## α-cristobalite SiO<sub>2</sub>(101) with single silanols (one OH per surface Si) at 4.9 per nm², reaction O-SiH(NMe2)2* + H2O2 → O-Si(NMe2)2(OH)* + H2O (oxidant's insertion; following O-H* + SiH(NMe2)3 → O-SiH(NMe2)2* + HNMe2; the grafted Si is bonded to one O of the surface), surface cell area 1.63 nm²
rev-vdW-DF2//r²SCAN+rVV10 results
remark: not checked against measurements
activation energy with respect to the adsorbed reactant: 0.73 eV
transition-state energy relative to the separated reactants: 0.07 eV
reverse barrier from the adsorbed products: 5.11 eV